rev-vdW-DF2 run on α-cristobalite SiO2(101) with a single-silanol density of 4.9 nm⁻², band of the bend of OH bonded to Si (mixed with the Si-O stretch of OH bonded to Si; motion of the slab's own bonds; the lower in wavenumber of 2 such; 2 modes per cell) at the reacting site before the step O-HfCl3* + glycol → O-HfCl2(OCH2CH2OH)* + HCl (earlier: HfCl4 binds at O-H and loses Cl as HCl), 1.6 nm² cell (remark: not checked against measurements; less sure, as it couples to atoms that were held) finished: absolute IR intensity A per cell (E-field perpendicular to the surface) = 50 km/mol